DFT results

Crystal & Case & Functional & Remark & Result \\
\hline
bare W(110) & tetrakis(dimethylamido)hafnium adsorbed on a full inhibitor layer of diethyl sulfide (bound by Et2S → C2H5S* + C2H5*; 2.7 per nm²), less one molecule per cell,, 1.48 nm² cell & transition-state theory on optB88-vdW//r2SCAN+rVV10 & not checked against measurements; with estimated vibrations & kB T² d ln k_des/dT for molecular desorption at 250 °C 1.00 eV; log10 of the first-order rate constant for molecular desorption in s⁻¹ at 150 °C 7.2; log10 of the first-order rate constant for molecular desorption in s⁻¹ at 250 °C 9.5; log10 of the first-order rate constant for molecular desorption in s⁻¹ at 350 °C 11.0 \\
bare TiN(100) & pivalic acid adsorbed, 1.16 nm² cell & transition-state theory on r2SCAN+rVV10 & not checked against measurements & kB T² d ln k_des/dT for molecular desorption at 250 °C 1.31 eV; log10 of the pre-exponential factor for molecular desorption in s⁻¹ at 250 °C 17.8; log10 of the first-order rate constant for molecular desorption in s⁻¹ at 150 °C 2.2; log10 of the first-order rate constant for molecular desorption in s⁻¹ at 250 °C 5.2; log10 of the first-order rate constant for molecular desorption in s⁻¹ at 350 °C 7.2; log10 of the first-order rate constant for molecular desorption in s⁻¹ at 450 °C 8.7 \\
bare a-HfO2 & MoO2Cl2 adsorbed on a full inhibitor layer of butanethiol (bound by BuSH → C4H9S* + H*; 0.8 per nm²), cell footprint 1.19 nm² & transition-state theory on HSE06-D3(BJ)//r2SCAN+rVV10 & not checked against measurements; one patch of a glass that a learned potential made; with estimated vibrations & kB T² d ln k_des/dT for molecular desorption at 400 °C 2.55 eV; log10 of the first-order rate constant for molecular desorption in s⁻¹ at 250 °C -6.0; log10 of the first-order rate constant for molecular desorption in s⁻¹ at 400 °C -0.5; log10 of the first-order rate constant for molecular desorption in s⁻¹ at 550 °C 3.0 \\
β-Si3N4(0001) with 6.0 OH and 6.0 NH per nm² & tricarbonyl(trimethylenemethane)ruthenium adsorbed, 1.50 nm² cell & transition-state theory on optB88-vdW//r2SCAN+rVV10 & not checked against measurements; the slab has a lower form & kB T² d ln k_des/dT for molecular desorption at 250 °C 0.59 eV; log10 of the first-order rate constant for molecular desorption in s⁻¹ at 150 °C 10.2; log10 of the first-order rate constant for molecular desorption in s⁻¹ at 250 °C 11.6; log10 of the first-order rate constant for molecular desorption in s⁻¹ at 350 °C 12.5; log10 of the first-order rate constant for molecular desorption in s⁻¹ at 450 °C 13.1 \\